Computed values

| crystal | case | theory | remark | result |
|---|---|---|---|---|
| α-cristobalite SiO2(101) with 4.9 single silanols per nm² | band of the antisymmetric O-C stretch of CH bonded to two O (one mode per cell) at the reacting site after the step O-HfCl3* + HCOOH → O-HfCl2(O2CH)* + HCl (earlier: HfCl4 binds at O-H and loses Cl as HCl), 1.6 nm² cell | r2SCAN+rVV10 | the product may have lower forms | d_avg of the bonds involved in the stretching mode 1.255 Å; Cartesian spring constant between the bonded atoms along the internuclear axis 50.2 eV/Å² |
| bare (0001)-oriented Ru | band of the antisymmetric C-H stretch of CH3 bonded to three Ru (2 modes per cell) at the reacting site after the step OMe* → O* + CH3* (earlier: OMe is adsorbed alone), 1.0 nm² cell | r2SCAN+rVV10 | the product may have lower forms | d_avg of the bonds involved in the stretching mode 1.116 Å; Cartesian spring constant between the bonded atoms along the internuclear axis 24.9 eV/Å² |
| amorphous InGaZnO4 with 6.9 OH per nm² | band of the antisymmetric C-H stretch of CH3 bonded to Al (2 modes per cell) at the reacting site before the step O-AlMe(OiPr)* + H2O → O-Al(OH)(OiPr)* + CH4 (earlier: AlMe2(OiPr) monomer binds at O-H and loses Me as CH4), 1.2 nm² cell | DFT (PBEsol) | one small patch, and a learned potential made the glass | d_avg of the bonds involved in the stretching mode 1.104 Å |
| Si(001)-(2×1):H surface (termination intact outside the sites involved) | band of the Ge-H stretch of GeH bonded to Ge and two Si (one mode per cell) at the reacting site after the step Ge2H6(g) → Ge2H5* + H* (at the two atoms of one dimer (bare Ge and bare Ge)), 2.4 nm² cell | DFT (PBEsol) | the product may have lower forms | d_avg of the bonds involved in the stretching mode 1.547 Å |
| β-Si3N4(0001) with NH2 and NH coverages of 6.0 and 6.0 nm⁻² | band of the symmetric N-H stretch of hydrogen-bonded NH2 bonded to Hf and Si (one mode per cell) at the reacting site before the step N-H* + N-HfCl3* → (N)2HfCl2* + HCl (earlier: HfCl4 binds at N-H and loses Cl as HCl), 1.5 nm² cell | DFT (PBEsol) | - | d_avg of the bonds involved in the stretching mode 1.033 Å |
| (SH + H)/Ge(100)-(2×1) with one pair on every dimer and all pairs oriented alike along the row | band of the Ge-S stretch of SH bonded to Ge (3 modes per cell) at the reacting site before the step S-H* + Hf(NMe2)4 → S-Hf(NMe2)3* + HNMe2, 1.3 nm² cell | r2SCAN+rVV10 | - | d_avg of the bonds involved in the stretching mode 2.248 Å; Cartesian spring constant between the bonded atoms along the internuclear axis 10.1 eV/Å² |
| hydroxylated m-HfO2(-111) (2.3 terminal OH and 2.3 μ-OH per nm²) | band of the antisymmetric Si-C stretch of CH3 bonded to Si (mixed with the rock of CH3 bonded to Si; 2 modes per cell) at the reacting site after the step O-H* + SiMe3Cl → O-SiMe3* + HCl, 1.3 nm² cell | DFT (PBEsol) | the product may have lower forms | d_avg of the bonds involved in the stretching mode 1.874 Å |